Computed values

Within transition-state theory on HSE06-D3(BJ)//r2SCAN+rVV10, the reaction [C2H3O2]* + Ru(EtCp)(NC4H4) → EtCp* + [C2H3O2]Ru(NC4H4) (Ru(EtCp)(NC4H4) = (ethylcyclopentadienyl)(pyrrolyl)ruthenium) at a full inhibitor layer of acetic acid (bound by AcOH + OH* → C2H3O2* + H2O; 0.7 per nm²) on methylated amorphous SiO2 (a model of SiOCH), with 2.8 Si-CH3 and 1.4 OH per nm² (1.45 nm² cell, gas at 10 Pa) (remark: not checked against measurements; a higher saddle may lie on the way; from a constrained structure, not a true saddle; one patch of a glass that a learned potential made; the by-product is still bonded; the constraint may raise the top; the slab may have a lower form; with estimated vibrations) is found to have a log₁₀ of the net reaction rate per surface site (s⁻¹) at 150 °C, side reactions ignored of -41.7, a log₁₀ of the net reaction rate per surface site (s⁻¹) at 250 °C, side reactions ignored of -34.1 and a log₁₀ of the net reaction rate per surface site (s⁻¹) at 350 °C, side reactions ignored of -29.0.